DFT results

Calculations on an extra Ga atom in amorphous Ti42Si8N50 (relaxed from the largest voids, mean over sites) with r2SCAN (remark: a learned potential made the glass) yield a Bader effective charge of Ga at the easiest hop's saddle, positive for electron loss of 0.88 e, a V_B(Ga) at the TS of the lowest-E_a hop of 14.0 Å3, a magnetic moment of Ga at the saddle point of the lowest-barrier hop of 0 μ_B and a minimum Ga–neighbour separation at the saddle point of the most facile hop of 1.92 Å. Calculations on a Ga atom (in C2H6Ga; bonded to 2 C, and to 2 O of the surface) of the adsorbed product of the step O-H* + GaMe3 → O-GaMe2* + CH4 on hydroxylated wurtzite ZnO(10-10) with 3.0 terminal OH, 3.0 bridging OH and 3.0 H2O per nm² (coverage 0.75 per nm²) with r²SCAN on r²SCAN+rVV10 geometries (remark: the product may have lower forms) yield a net Bader charge of the gallium atom in the ground state of 1.49 e, a net Bader charge of the core-ionized gallium atom, core-hole charge included of 1.82 e and a ΔN_Bader of the adsorbate (core-hole state minus ground state, overestimates charge transfer) of 0.24. With r2SCAN, we obtain for a Be dopant on a Ga site next to antisite Ga on the As sublattice (Be_Ga–Ga_As) in zinc-blende GaAs (charge -1) a net atomic charge from Bader analysis for one Ga atom 1.6 Å from the center of the defect of 0.06 e, an average partial charge from Bader analysis of 3 arsenic atoms 2.9 Å away from the defect center of -1.02 e, an average partial charge from Bader analysis of 3 gallium atoms 3.1 Å away from the defect center of 0.43 e, an average partial charge from Bader analysis of 2 gallium atoms 4.1 Å away from the defect center of 0.67 e, an average partial charge from Bader analysis of 3 arsenic atoms 4.3 Å away from the defect center of -0.67 e and an average partial charge from Bader analysis of 3 gallium atoms 4.9 Å away from the defect center of 0.65 e. With r2SCAN, we obtain for O on P's site next to O on P's site in zinc-blende GaP (F-43m) (charge -2, atom: Ga with 2 O at 1.97 to 1.99 Å and 2 P at 2.40 to 2.43 Å, 2.0 Å from the defect) a net Bader charge on Ga in the ground state of 1.24 e and a change in Ga Bader charge relative to the perfect crystal of 0.44 e. With r2SCAN, we obtain for Ga_i in amorphous Ni50Ta50 (relaxed from the largest voids, mean over sites) (remark: a learned potential made the glass) a Bader effective charge of Ga at the easiest hop's saddle, positive for electron loss of -0.33 e, a V_B(Ga) at the TS of the lowest-E_a hop of 14.1 Å3, a magnetic moment of Ga at the saddle point of the lowest-barrier hop of 0 μ_B and a minimum Ga–neighbour separation at the saddle point of the most facile hop of 2.31 Å. With r2SCAN, we obtain for the Ga–vacancy pair moving on the N sublattice in TiAlN2 (I41/amd) (an ordered alloy) a Bader charge on Ga at the saddle point of -0.98 e, a Ga magnetic moment at the saddle point of 0 μ_B, a transition-state relaxation volume of 20.4 Å3, a minimum Ga-N distance at the transition state of 1.83 Å, a minimum Ga-Ti distance at the transition state of 2.26 Å and a minimum Ga-Al distance at the transition state of 2.29 Å. Calculations on Ga on Rh's site in RhAl (Pm-3m) with r2SCAN yield a Ga Bader charge of -0.76 e, a local magnetic moment on Ga of 0 μ_B, an Ω_rel of 4.5 Å3, a shortest Ga-Al interatomic distance of 2.63 Å and a shortest Ga-Rh interatomic distance of 2.97 Å. Calculations on Ga_Ru substitutional defect in amorphous Ru80P20 (mean over sites) with r2SCAN (remark: a learned potential made the glass) yield a q_Bader(Ga) of 0.50 e, a Bader atomic volume of Ga of 11.6 Å3, a magnetic moment of Ga of 0 μ_B and a first-neighbour distance of the Ga atom of 2.52 Å. With r²SCAN on r²SCAN+rVV10 geometries, we obtain for a surface Ga atom (bonded to 3 N, and to O of the adsorbate; level with the adsorbate-free surface's top heavy atom) beside intact adsorbed O2 on bare GaN(10-10) surface (coverage 1.01 per nm²) a net Bader charge of the gallium atom in the ground state of 1.68 e and a net Bader charge of the core-ionized gallium atom, core-hole charge included of 2.00 e. With r2SCAN, we obtain for vacancy-mediated Ga diffusion in MoC (P-6m2) (on Mo's site, paired with a vacancy of Mo) a Bader charge of Ga in the lowest-energy configuration of 0.69 e, a μ(Ga) in the lowest-energy state of 0 μ_B, a relaxation volume Ω_rel of the lowest-energy state of -3.5 Å3, a closest Ga-C contact in the lowest-energy structure of 2.18 Å and a closest Ga-Mo contact in the lowest-energy structure of 2.78 Å. Calculations on a surface Ga atom (bonded to 3 O, and to N of the adsorbate; 0.2 Å below the adsorbate-free surface's top heavy atom; one of 2 alike) beside the adsorbed product of the step Hf(NMe2)4 → Hf(NMe2)3* + NMe2* on bare (010) β-Ga2O3 (coverage 0.73 per nm²) with r²SCAN on r²SCAN+rVV10 geometries (remark: the surface is metastable, as it has a lower form; the product may have lower forms) yield a net Bader charge of the gallium atom in the ground state of 1.81 e and a net Bader charge of the core-ionized gallium atom, core-hole charge included of 2.15 e.